With DFT-PBEsol, we obtain for tetragonal Cd2 O4 V1 [I4/mmm, No. 139] (remark: doubtful) a mass per unit volume of 6.905 g cm⁻³, a mean nearest-neighbour (NN) spacing of 1.981 Å, a lattice parameter a of 3.679 Å, a unit cell dimension c of 12.07 Å and an average nearest-neighbor distance at the 6-coordinate V site of 1.885 Å. With DFT-PBE, we obtain for rhombohedral Cu3 Fe1 Si4 [R3, No. 146] a mass per unit volume of 5.970 g cm⁻³, a mean nearest-neighbour (NN) spacing of 2.419 Å, a lattice parameter a of 6.755 Å, a unit cell dimension c of 7.577 Å and an average nearest-neighbor distance at the 13-coordinate Cu site of 2.678 Å. Calculations on rhombohedral Ge1 Sb7 [R3m, No. 160] with DFT-PBE yield a mass per unit volume of 6.239 g cm⁻³, a mean nearest-neighbour (NN) spacing of 2.859 Å, a lattice parameter a of 8.512 Å, a unit cell dimension c of 11.77 Å and an average nearest-neighbor distance at the 6-coordinate Ge site of 3.153 Å. With DFT-PBE, we obtain for tetragonal Fe1 Mn1 Pd6 [P4/mmm, No. 123] a mass per unit volume of 10.47 g cm⁻³, a mean nearest-neighbour (NN) spacing of 2.743 Å, a lattice parameter a of 3.903 Å, a unit cell dimension c of 7.804 Å and an average nearest-neighbor distance at the 12-coordinate Pd site of 2.760 Å. With DFT-r2SCAN, we obtain for orthorhombic Si8 Ta1 Ti2 Zr1 [Amm2, No. 38] a mass per unit volume of 5.492 g cm⁻³, a mean nearest-neighbour (NN) spacing of 2.513 Å, a lattice parameter a of 7.192 Å, a cell length b of 3.565 Å, a unit cell dimension c of 13.97 Å and an average nearest-neighbor distance at the 10-coordinate Ta site of 2.741 Å. With PBE+D3(BJ), we obtain for tetragonal tin disulfide (SnS₂) [I4̄2d, No. 122] a mass per unit volume of 3.842 g cm⁻³, a mean nearest-neighbour (NN) spacing of 2.421 Å, a lattice parameter a of 5.489 Å, a unit cell dimension c of 10.49 Å and a min. NN distance for Sn of 2.421 Å. Experimentally, SnS2 (P-3m1) has a density of 4.5 g/cm³ (288 to 298 K). Calculations on NaCl-type tin antimonide (uniaxially strained by +0.5% along [001]) with DFT-r2SCAN yield a mass per unit volume of 6.878 g cm⁻³, a mean nearest-neighbour (NN) spacing of 3.067 Å, a minimum first-shell coordination distance d_min of Sb of 3.067 Å, a maximum distance from Sb to its first-shell neighbors of 3.085 Å and a mean transverse normal strain of -0.071 %. As measured, unstrained SnSb (B1, Fm-3m) has a density of 6.94 g/cm³. With DFT-PBEsol, we obtain for tetragonal C1 Mo1 Si1 [I4mm, No. 107] a mass per unit volume of 6.587 g cm⁻³, a mean nearest-neighbour (NN) spacing of 2.268 Å, a lattice parameter a of 2.881 Å, a unit cell dimension c of 8.265 Å and an average nearest-neighbor distance at the 10-coordinate C site of 2.462 Å.